Calculated properties

Compound & Space group & Method & Result \\
\hline
Ge5 Ti3 V3 & C2/m, #12 & DFT-r2SCAN & mean Bader charge (Ti) 1.24 e; mean Bader charge (V) 0.79 e; mean Bader charge (Ge) -1.22 e \\
Au1 Bi1 Pd3 & P2$_{1}$/m, #11 & DFT-r2SCAN & colour CIELAB (L*) 81; colour CIELAB (a*) 0.00; colour CIELAB (b*) 8; colour CIELAB (C*) 8 \\
Ba2 Cu1 Si1 & R3m, #160 & r2SCAN+rVV10 & bulk modulus 13 GPa \\
Br1 Ga1 O3 Sr2 & P4/nmm, #129 & r2SCAN+rVV10 shifted to the HSE06 gap & onset of direct absorption at 1 per μm 4.50 eV; calculated onset above band gap 0.41 eV; onset of direct absorption at 10 per μm 5.16 eV; direct absorption at 589 nm 0.00 per μm; efficiency of an ideal solar cell 0.5 μm thick by direct absorption 0.0 % \\
In1 La1 Mg1 & P-62m, #189 & DFT-r2SCAN & formation energy -0.5 eV per atom \\
Ca2 Rh3 Si1 & R-3m, #166 & DFT-r2SCAN & unscreened plasma energy of free electrons 4.28 eV; least unscreened plasma energy over polarisations 3.79 eV; lowest plasmon 11.58 eV; plasmonic quality −ε1/ε2 at 633 nm 0.10; sunlight absorbed by an opaque piece 40 %; daylight through a 10 nm film 21 % \\
C$_{12}$H$_{8}$FeN$_{2}$ & P2$_{1}$/m, #11 & r2SCAN+rVV10 & elastic constant (C11) 21.6 GPa; elastic constant (C12) 9.9 GPa; elastic constant (C13) 6.5 GPa; elastic constant (C22) 21.9 GPa; elastic constant (C23) 8.1 GPa; elastic constant (C33) 25.9 GPa \\
Ba5 Hf2 N6 & P-1, #2 & DFT-r2SCAN & elastic constant (C45) 4.7 GPa; elastic constant (C46) -6.8 GPa; elastic constant (C56) -1.9 GPa \\
Co1 Cr1 O6 Pt1 & C2/c, #15 & r2SCAN+U & states at Fermi level with spin-orbit coupling 0.21 per eV per atom \\
ScZr3Ni2 & Pmc21 & DFT-r2SCAN & width of hyperbolic range 0.00 eV; mean interband ε2 from 800 to 2500 nm 44 \\
C$_{2}$H$_{6}$K$_{3}$O$_{8}$P & P-1, #2 & r2SCAN+rVV10 & shear modulus 13.0 GPa; Young's modulus 34.1 GPa; Poisson ratio 0.32; density 2.14 g/cm³; hydrostatic bulk modulus 29.5 GPa; universal anisotropy index 1.5 \\
Cl6 Cr1 In1 Sc1 & C2, #5 & r2SCAN+U+rVV10 & electron effective mass 6.40 electron masses \\